crystal; symmetry; theory; mean Li-site bond distance (CN = 4) [Å]
monoclinic Li₂In₂SSe₃; No. 5; LDA; 2.457